Relaxed structures from a DFT study of interstitial Cu at the threading mixed (a+c) dislocation in ZnO (P63mc)

They can include metastable forms and reference structures, such as a clean host or a free molecule. Learned potentials proposed many of the starting structures, and made any amorphous part.

The defect in the dipole's cell (CuO336Zn336, charge +3), relaxed in r2SCAN:
673
Lattice="19.4025 -19.5811 2.2742 19.1206 19.5811 -3.3933 0 0 10.4225" pbc="T T T"
O 21.904 9.301 -1.963
O 17.11 12.1 -1.977
O 23.564 12.129 -1.986
O 20.357 12.104 -1.914
Zn 28.35 7.523 -1.759
O 18.919 14.91 -1.772
O 22.154 14.926 -1.798
O 15.642 14.97 -1.808
Zn 13.824 10.25 -1.648
Zn 26.727 10.266 -1.612
O 20.884 17.715 -1.57
O 17.67 17.718 -1.532
Zn 26.892 4.753 -1.359
Zn 25.158 7.492 -1.428
Zn 17.033 10.19 -1.41
Zn 23.521 10.261 -1.388
Zn 15.477 13.022 -1.38
Zn 25.187 13.064 -1.398
Zn 18.698 7.408 -1.315
Zn 21.954 7.456 -1.286
Zn 20.288 10.221 -1.323
Zn 18.733 13.001 -1.266
Zn 21.973 13.036 -1.269
Zn 23.734 4.691 -1.154
Zn 20.515 4.664 -1.118
Zn 17.314 15.82 -1.084
Zn 20.552 15.823 -1.091
Zn 28.892 2.118 -0.985
Zn 35.768 0.932 -0.899
Zn 22.547 1.908 -0.851
Zn 25.733 1.941 -0.908
Zn 32.557 1.277 -0.838
Zn 19.302 18.622 -0.839
Zn 30.639 -0.512 -0.711
O 32.919 4.783 -0.63
Zn 24.489 -0.877 -0.54
Zn 27.616 -0.784 -0.545
O 8.459 1.935 -0.517
O 11.656 1.883 -0.541
Zn 34.602 3.76 -0.385
O 7.22 4.692 -0.295
Zn 13.017 0.56 -0.229
O 10.553 4.614 -0.135
O 9.026 7.451 -0.103
Zn 3.657 0.92 0.048
Zn 6.853 0.934 0.018
Zn 10.034 0.879 -0.003
O 10.688 10.277 0.038
O 31.688 -4.425 0.061
Zn 17.031 -3.741 0.13
Zn 29.847 -3.571 0.056
O 29.876 4.795 0.061
Zn 5.584 3.732 0.245
O 12.308 7.369 0.159
O 28.265 7.551 0.205
Zn 8.835 3.711 0.302
O 13.957 4.396 0.341
O 13.871 10.282 0.347
Zn 7.356 6.526 0.422
O 26.662 10.31 0.355
Zn 31.622 -6.426 0.492
Zn 12.13 3.57 0.506
Zn 31.581 4.05 0.479
O 15.473 7.351 0.481
O 25.121 7.494 0.539
O 12.359 -4.707 0.644
O 26.862 4.718 0.607
Zn 10.595 6.454 0.593
Zn 29.939 6.672 0.639
O 17.058 10.224 0.577
O 23.485 10.29 0.585
O 15.503 13.093 0.604
O 25.126 13.124 0.574
Zn 15.582 -6.562 0.676
O 18.719 7.402 0.67
O 21.949 7.451 0.689
O 20.282 10.243 0.656
O 18.726 13.05 0.715
O 21.938 13.085 0.707
O 10.751 -7.47 0.803
O 33.856 -1.741 0.828
O 17.247 4.544 0.762
O 23.74 4.658 0.819
Zn 12.23 9.25 0.791
Zn 28.333 9.406 0.818
O 20.53 4.624 0.866
Zn 13.829 6.312 0.93
O 17.284 15.878 0.897
O 20.512 15.885 0.889
Zn 14.063 -3.886 1.042
Zn 33.395 -3.656 0.988
O 28.984 1.985 0.979
Zn 13.813 12.141 1.009
O 35.765 0.994 1.083
O 32.593 1.331 1.118
O 19.368 1.833 1.14
O 22.575 1.855 1.13
O 25.778 1.88 1.07
Zn 26.774 6.613 1.086
Zn 15.411 9.241 1.08
Zn 25.125 9.36 1.128
O 19.247 18.685 1.138
O 7.597 -7.454 1.188
Zn 12.432 -6.574 1.223
O 9.308 -4.681 1.217
O 30.639 -0.545 1.228
O 16.158 1.712 1.162
Zn 28.489 3.866 1.189
Zn 17.081 6.461 1.247
Zn 17.092 12.078 1.248
Zn 15.582 3.619 1.342
Zn 23.579 6.551 1.317
Zn 18.667 9.285 1.255
Zn 21.915 9.326 1.273
Zn 20.352 12.093 1.318
Zn 23.573 12.131 1.254
Zn 15.6 14.923 1.315
Zn 10.82 -9.323 1.405
O 24.507 -0.937 1.437
O 27.612 -0.857 1.406
Zn 20.349 6.523 1.366
Zn 18.916 14.87 1.436
Zn 22.143 14.903 1.432
O 6.213 -4.63 1.479
O 11.323 -1.951 1.517
O 14.907 -1.396 1.53
O 18.106 -1.018 1.532
O 21.317 -0.952 1.464
Zn 35.54 -0.919 1.513
Zn 18.899 3.727 1.538
Zn 25.357 3.769 1.474
Zn 22.156 3.745 1.565
O 34.529 3.872 1.569
Zn 9.254 -6.568 1.709
O 23.309 -3.741 1.736
O 26.507 -3.715 1.727
O 8.17 -1.823 1.664
Zn 32.504 -0.633 1.676
O 12.964 0.583 1.725
Zn 17.669 17.661 1.69
Zn 20.869 17.678 1.656
Zn 10.957 -3.839 1.773
O 20.114 -3.753 1.829
O 4.972 -1.832 1.766
Zn 24.193 0.973 1.842
Zn 27.427 1.072 1.803
Zn 30.717 1.56 1.846
Zn 17.818 0.908 1.905
Zn 20.985 0.955 1.873
Zn 34.25 1.968 1.896
O 23.353 -14.891 1.958
O 21.9 -6.546 2
O 25.146 -6.536 1.968
Zn 29.291 -1.621 2.025
O 3.676 0.959 2.028
O 6.882 0.982 1.997
O 10.05 0.951 1.969
O 20.135 -14.888 2.05
O 21.897 -12.117 2.103
O 25.141 -12.117 2.065
O 23.566 -9.331 2.071
O 26.82 -9.341 2.107
O 28.402 -6.577 2.058
O 16.956 -3.879 2.089
Zn 7.831 -3.71 2.098
O 29.812 -3.662 2.134
Zn 14.851 0.626 2.086
O 20.338 -9.342 2.191
O 18.692 -6.588 2.206
Zn 4.645 -3.719 2.245
Zn 19.746 -1.855 2.245
Zn 22.921 -1.846 2.174
Zn 26.097 -1.82 2.187
O 5.607 3.774 2.229
O 16.97 -14.833 2.273
O 18.688 -12.092 2.288
Zn 13.043 -1.447 2.335
Zn 9.826 -0.968 2.348
O 31.383 3.677 2.317
O 8.878 3.774 2.292
Zn 19.859 -18.687 2.387
Zn 28.027 -4.71 2.381
Zn 16.579 -1.969 2.353
Zn 6.591 -0.917 2.439
O 7.378 6.563 2.404
O 17.116 -9.322 2.477
O 31.671 -6.425 2.481
Zn 21.732 -4.65 2.493
Zn 24.9 -4.639 2.457
Zn 3.378 -0.935 2.502
O 12.212 3.668 2.51
Zn 21.765 -15.875 2.559
O 15.49 -12.065 2.636
Zn 23.524 -7.451 2.64
O 15.488 -6.538 2.64
Zn 33.066 4.671 2.613
O 10.639 6.494 2.58
O 29.859 6.552 2.603
Zn 18.587 -15.885 2.699
Zn 23.526 -13.064 2.671
Zn 25.181 -10.26 2.711
Zn 26.736 -7.468 2.688
Zn 18.62 -4.692 2.685
Zn 11.736 1.741 2.68
Zn 5.285 1.883 2.714
Zn 8.494 1.875 2.716
Zn 20.323 -13.069 2.778
Zn 21.976 -10.266 2.756
Zn 28.424 -10.263 2.814
Zn 20.346 -7.472 2.771
Zn 2.084 1.856 2.759
O 12.274 9.271 2.787
O 28.265 9.339 2.783
O 13.92 -9.295 2.906
Zn 29.995 -7.423 2.913
Zn 31.629 -4.534 2.944
O 13.846 -3.659 2.899
Zn 7.235 4.666 2.932
O 13.882 6.317 2.932
Zn 17.155 -13.033 3.04
Zn 18.781 -10.251 2.956
O 33.384 -3.626 3.019
O 13.829 12.21 3.009
O 12.314 -12.035 3.12
Zn 17.167 -7.46 3.078
Zn 10.537 4.573 3.078
O 26.707 6.528 3.054
Zn 8.998 7.441 3.122
O 15.439 9.246 3.075
O 25.089 9.32 3.097
O 12.335 -6.494 3.189
Zn 15.505 -4.654 3.19
O 28.371 3.706 3.159
O 17.111 6.429 3.236
O 18.679 9.273 3.239
O 21.905 9.3 3.248
O 17.106 12.098 3.239
O 23.567 12.126 3.226
Zn 15.599 -10.226 3.315
O 15.647 3.541 3.348
Zn 30.037 4.734 3.283
O 20.345 6.48 3.345
O 23.543 6.493 3.29
Zn 10.628 10.265 3.259
O 20.362 12.094 3.297
O 15.728 14.963 3.331
O 10.735 -9.266 3.371
O 25.292 3.682 3.446
Zn 12.243 7.356 3.369
Zn 28.355 7.509 3.446
O 18.979 14.886 3.422
O 22.176 14.919 3.408
Zn 14 -12.957 3.492
O 35.47 -0.876 3.485
O 18.906 3.66 3.527
O 22.126 3.672 3.546
Zn 13.847 4.396 3.523
Zn 14.01 -7.455 3.554
O 32.45 -0.632 3.637
Zn 13.809 10.263 3.559
Zn 26.731 10.261 3.599
O 20.9 17.713 3.638
O 9.169 -6.491 3.675
O 10.816 -3.702 3.733
Zn 15.413 7.342 3.693
O 17.697 17.718 3.68
Zn 12.413 -10.193 3.775
O 24.142 0.89 3.825
O 27.355 0.977 3.79
O 30.623 1.309 3.823
Zn 25.158 7.492 3.784
Zn 17.029 10.187 3.801
Zn 23.522 10.259 3.824
Zn 15.467 13.027 3.802
Zn 25.19 13.062 3.812
Zn 12.526 -4.669 3.896
O 17.777 0.835 3.88
O 20.945 0.876 3.853
O 34.209 2.082 3.877
Zn 26.888 4.758 3.855
Zn 18.696 7.408 3.896
Zn 21.952 7.456 3.926
Zn 20.289 10.214 3.889
Zn 18.738 12.986 3.944
Zn 21.976 13.032 3.941
Zn 33.843 -1.89 3.985
O 29.179 -1.676 3.997
O 14.77 0.574 4.044
Zn 17.211 4.6 3.972
Zn 10.847 -7.436 4.051
O 7.745 -3.629 4.069
Zn 20.512 4.667 4.094
Zn 23.728 4.697 4.06
Zn 17.428 15.808 4.115
Zn 20.589 15.82 4.123
O 4.586 -3.652 4.221
Zn 29.48 -3.55 4.245
O 19.7 -1.93 4.223
O 22.889 -1.914 4.155
O 26.084 -1.901 4.17
Zn 28.907 2.117 4.216
O 16.58 -2.099 4.328
O 12.955 -1.317 4.295
O 9.738 -0.88 4.333
Zn 35.755 0.908 4.292
Zn 32.539 1.277 4.333
Zn 25.724 1.961 4.308
O 19.863 -18.642 4.367
Zn 7.636 -7.445 4.435
O 24.874 -4.681 4.437
O 28.007 -4.715 4.431
O 6.521 -0.844 4.419
Zn 16.148 1.853 4.373
Zn 19.348 1.908 4.369
Zn 22.542 1.914 4.362
Zn 19.331 18.627 4.375
O 21.77 -15.836 4.538
Zn 9.336 -4.713 4.466
O 21.673 -4.696 4.467
O 3.319 -0.87 4.479
Zn 30.667 -0.564 4.466
O 23.527 -13.031 4.648
O 23.494 -7.465 4.616
O 32.964 4.84 4.557
O 18.566 -15.835 4.673
O 21.947 -10.255 4.728
O 25.186 -10.238 4.689
O 20.279 -7.488 4.739
O 26.755 -7.455 4.669
O 18.519 -4.755 4.651
Zn 6.206 -4.652 4.72
Zn 21.297 -0.879 4.697
Zn 24.468 -0.865 4.668
Zn 27.583 -0.751 4.682
O 2.026 1.909 4.736
O 5.241 1.936 4.692
O 8.457 1.938 4.695
O 11.655 1.884 4.671
O 20.296 -13.039 4.752
O 28.451 -10.245 4.801
Zn 11.25 -2.07 4.761
Zn 14.889 -1.301 4.768
Zn 18.096 -0.905 4.758
Zn 34.613 3.775 4.814
O 18.72 -10.246 4.924
O 30.028 -7.418 4.906
O 31.18 -4.57 4.913
Zn 8.132 -1.871 4.896
O 7.222 4.698 4.918
O 17.095 -12.999 5.004
O 17.065 -7.499 5.043
Zn 23.27 -3.676 4.981
Zn 26.443 -3.664 5.025
Zn 4.944 -1.866 4.997
Zn 13.016 0.563 4.983
Zn 18.302 -17.727 5.14
O 15.338 -4.761 5.143
Zn 20.112 -3.673 5.068
O 10.553 4.617 5.077
O 9.03 7.464 5.113
Zn 23.393 -14.918 5.194
Zn 21.9 -6.496 5.237
Zn 25.106 -6.501 5.188
Zn 6.852 0.935 5.229
Zn 10.033 0.88 5.209
Zn 20.204 -14.924 5.29
Zn 21.933 -12.12 5.343
Zn 25.146 -12.115 5.3
O 15.507 -10.255 5.279
Zn 23.568 -9.308 5.31
Zn 26.797 -9.318 5.342
Zn 28.337 -6.47 5.319
Zn 17.024 -3.74 5.342
Zn 3.655 0.92 5.258
O 29.845 4.817 5.253
O 10.701 10.301 5.255
Zn 20.375 -9.318 5.435
O 12.309 7.375 5.371
O 28.249 7.561 5.411
Zn 17.086 -14.878 5.524
O 13.89 -13.03 5.452
Zn 18.761 -12.103 5.534
O 13.894 -7.503 5.516
Zn 18.73 -6.534 5.451
Zn 5.586 3.734 5.457
Zn 8.836 3.713 5.513
O 13.958 4.398 5.553
Zn 7.36 6.533 5.634
O 13.877 10.288 5.552
O 26.657 10.313 5.566
O 12.319 -10.25 5.739
Zn 17.186 -9.331 5.722
Zn 31.54 -6.408 5.703
Zn 12.129 3.572 5.718
Zn 31.595 4.222 5.653
O 15.474 7.352 5.691
O 26.86 4.711 5.823
Zn 10.597 6.458 5.804
Zn 29.923 6.693 5.842
O 25.12 7.491 5.752
O 17.061 10.221 5.788
O 23.484 10.289 5.796
O 15.527 13.111 5.791
O 25.125 13.126 5.785
Zn 15.583 -12.11 5.876
Zn 15.581 -6.569 5.889
O 12.353 -4.715 5.854
O 18.721 7.4 5.881
O 21.95 7.448 5.901
O 20.283 10.243 5.868
O 18.73 13.056 5.927
O 21.939 13.086 5.918
O 10.749 -7.476 6.014
Cu 31.122 -3.12 6.024
O 33.917 -1.674 6.001
O 17.249 4.544 5.973
O 23.745 4.65 6.034
Zn 12.236 9.256 6.002
Zn 28.329 9.412 6.029
O 20.534 4.621 6.077
Zn 13.83 6.314 6.141
O 17.308 15.881 6.094
O 20.52 15.887 6.102
Zn 14.009 -9.341 6.152
O 29.044 1.965 6.199
Zn 13.838 12.15 6.199
Zn 14.058 -3.903 6.252
O 30.838 -1.309 6.333
O 35.757 1.032 6.28
O 32.51 1.286 6.331
O 22.592 1.85 6.344
O 25.814 1.862 6.291
Zn 26.771 6.609 6.3
Zn 15.412 9.241 6.292
Zn 25.124 9.358 6.339
O 19.254 18.686 6.349
Zn 12.423 -12.087 6.369
O 7.599 -7.459 6.399
Zn 12.429 -6.581 6.434
O 9.31 -4.683 6.428
O 16.163 1.713 6.373
O 19.377 1.831 6.353
Zn 28.49 3.858 6.388
Zn 17.081 6.461 6.458
Zn 23.579 6.545 6.529
Zn 18.669 9.282 6.468
Zn 21.915 9.323 6.485
Zn 17.1 12.071 6.454
Zn 20.355 12.092 6.529
Zn 23.573 12.131 6.465
Zn 10.82 -9.329 6.615
Zn 33.971 -3.49 6.554
O 24.553 -0.942 6.645
Zn 15.584 3.62 6.554
Zn 20.35 6.52 6.578
Zn 22.15 14.901 6.648
O 6.222 -4.634 6.689
O 11.327 -1.953 6.729
O 14.916 -1.386 6.745
O 18.119 -1.018 6.744
O 21.343 -0.955 6.678
O 27.757 -0.898 6.654
Zn 35.609 -0.863 6.719
Zn 18.901 3.725 6.75
Zn 25.362 3.755 6.688
Zn 15.713 14.861 6.653
Zn 18.937 14.869 6.669
Zn 22.159 3.74 6.777
O 34.511 3.866 6.77
Zn 9.255 -6.57 6.92
O 8.174 -1.823 6.875
Zn 32.543 -0.589 6.936
O 12.966 0.584 6.937
Zn 17.68 17.665 6.911
Zn 20.875 17.679 6.873
Zn 10.959 -3.84 6.985
O 20.137 -3.751 7.044
O 23.362 -3.737 6.962
O 26.671 -3.731 7.012
O 4.98 -1.833 6.976
Zn 27.474 1.055 7.012
O 18.227 -17.671 7.116
Zn 17.824 0.908 7.116
Zn 20.996 0.953 7.085
Zn 24.214 0.969 7.055
Zn 30.785 1.892 7.115
Zn 34.217 1.964 7.083
O 23.356 -14.887 7.171
O 21.911 -6.54 7.212
O 25.157 -6.526 7.17
O 3.678 0.961 7.238
O 6.883 0.983 7.208
O 10.051 0.952 7.18
O 20.138 -14.889 7.261
O 21.902 -12.114 7.316
O 25.147 -12.104 7.279
O 23.574 -9.322 7.286
O 26.837 -9.312 7.326
O 28.44 -6.478 7.314
O 16.966 -3.876 7.301
Zn 7.837 -3.711 7.309
Zn 14.854 0.629 7.298
O 20.346 -9.336 7.403
O 18.7 -6.581 7.417
Zn 22.955 -1.84 7.391
Zn 26.15 -1.822 7.371
O 5.609 3.777 7.441
O 16.987 -14.825 7.487
O 18.698 -12.086 7.5
Zn 4.658 -3.72 7.457
O 30.125 -3.707 7.537
Zn 19.763 -1.852 7.457
Zn 29.281 -1.768 7.49
Zn 13.049 -1.45 7.544
O 8.879 3.776 7.503
O 31.387 3.789 7.484
Zn 19.854 -18.689 7.595
Zn 16.588 -1.966 7.564
Zn 9.83 -0.967 7.559
O 7.382 6.571 7.615
O 17.127 -9.31 7.687
O 31.722 -6.344 7.704
Zn 21.766 -4.641 7.702
Zn 24.987 -4.627 7.657
Zn 3.39 -0.933 7.713
Zn 6.597 -0.916 7.65
O 12.211 3.669 7.722
Zn 21.768 -15.874 7.771
O 15.514 -12.04 7.839
Zn 28.306 -4.587 7.804
O 10.639 6.497 7.791
O 29.855 6.579 7.806
Zn 18.592 -15.892 7.908
Zn 23.533 -13.058 7.882
Zn 25.196 -10.242 7.92
Zn 23.54 -7.438 7.853
Zn 26.77 -7.421 7.872
O 15.491 -6.532 7.852
Zn 18.634 -4.685 7.895
Zn 11.737 1.741 7.891
Zn 5.287 1.886 7.924
Zn 8.495 1.876 7.928
Zn 33.106 4.697 7.854
Zn 20.328 -13.069 7.989
Zn 21.984 -10.262 7.966
Zn 28.435 -10.246 8.029
Zn 20.355 -7.465 7.981
Zn 2.086 1.86 7.969
O 12.284 9.27 7.997
O 28.263 9.349 7.994
O 13.923 -9.29 8.116
Zn 30.044 -7.388 8.098
O 13.847 -3.657 8.105
Zn 7.237 4.672 8.143
O 13.884 6.316 8.143
Zn 18.787 -10.244 8.167
O 13.882 12.175 8.2
Zn 17.166 -13.024 8.252
O 12.317 -12.03 8.336
Zn 17.174 -7.449 8.29
Zn 10.537 4.576 8.289
O 26.71 6.527 8.268
Zn 9.002 7.455 8.33
O 15.451 9.236 8.287
O 25.088 9.321 8.308
O 12.336 -6.491 8.4
Zn 15.51 -4.646 8.401
O 33.516 -3.584 8.388
O 28.389 3.712 8.358
O 17.115 6.426 8.447
Zn 15.61 -10.205 8.527
Zn 31.751 -4.53 8.491
Zn 30.024 4.785 8.527
O 23.544 6.489 8.501
O 18.683 9.273 8.451
Zn 10.649 10.284 8.467
O 10.732 -9.263 8.581
O 15.648 3.54 8.559
O 20.346 6.478 8.557
Zn 12.245 7.356 8.58
Zn 14.028 -12.907 8.704
O 35.496 -0.845 8.688
O 18.909 3.657 8.738
O 25.3 3.671 8.658
Zn 13.847 4.395 8.734
Zn 14.013 -7.449 8.764
O 22.129 3.668 8.757
O 9.168 -6.49 8.886
O 10.818 -3.704 8.945
O 32.431 -0.608 8.866
Zn 15.417 7.336 8.906
Zn 12.413 -10.183 8.984
O 24.145 0.879 9.034
O 27.369 0.949 8.985
O 30.635 1.363 8.991
Zn 12.531 -4.666 9.109
O 17.778 0.833 9.091
O 20.948 0.872 9.063
O 34.216 2.079 9.057
Zn 17.214 4.597 9.183
Zn 10.847 -7.433 9.262
O 7.746 -3.629 9.28
O 26.099 -1.899 9.341
Zn 33.879 -1.79 9.281
O 14.77 0.575 9.257
O 4.588 -3.651 9.433
O 19.706 -1.932 9.433
O 22.902 -1.918 9.367
O 29.269 -1.845 9.448
O 16.584 -2.1 9.538
O 12.957 -1.319 9.505
O 9.739 -0.881 9.544
O 19.861 -18.636 9.577
Zn 7.634 -7.443 9.646
O 24.941 -4.675 9.635
O 6.523 -0.845 9.63
Zn 16.15 1.852 9.585
Zn 19.351 1.904 9.579
O 21.771 -15.833 9.749
Zn 9.337 -4.713 9.678
O 21.696 -4.693 9.675
O 3.322 -0.87 9.69
O 23.511 -7.453 9.831
O 28.287 -4.604 9.82
O 18.565 -15.827 9.883
O 23.53 -13.026 9.859
O 21.951 -10.25 9.939
O 25.196 -10.227 9.899
O 26.777 -7.43 9.858
O 18.528 -4.754 9.86
Zn 6.208 -4.653 9.932
Zn 21.307 -0.886 9.906
O 2.03 1.909 9.946
O 5.242 1.934 9.902
O 20.297 -13.036 9.963
O 28.465 -10.224 10.016
O 20.285 -7.486 9.95
Zn 11.251 -2.07 9.971
Zn 14.892 -1.301 9.974
Zn 18.101 -0.908 9.968
O 18.721 -10.246 10.135
O 30.1 -7.387 10.094
Zn 8.133 -1.871 10.108
O 17.091 -13.002 10.218
Zn 23.313 -3.686 10.176
Zn 26.538 -3.653 10.164
Zn 4.946 -1.866 10.21
O 17.067 -7.495 10.255
Zn 20.128 -3.677 10.275
Zn 18.304 -17.715 10.352
Zn 23.395 -14.914 10.404
Zn 21.907 -6.494 10.447
Zn 25.124 -6.489 10.407
O 15.338 -4.754 10.353
Zn 20.205 -14.919 10.501
Zn 25.149 -12.106 10.508
O 15.508 -10.25 10.49
Zn 23.573 -9.301 10.517
Zn 26.804 -9.299 10.547
Zn 28.38 -6.5 10.489
Zn 21.935 -12.116 10.554
Zn 20.377 -9.317 10.644
Zn 17.076 -14.885 10.731
O 13.894 -13.019 10.664
Zn 18.759 -12.104 10.744
O 13.896 -7.497 10.726
Zn 18.734 -6.533 10.662
O 12.321 -10.239 10.947
Zn 17.189 -9.326 10.935
Zn 15.59 -12.1 11.097
Zn 14.011 -9.333 11.364
Zn 12.424 -12.073 11.578
O 18.238 -17.663 12.326
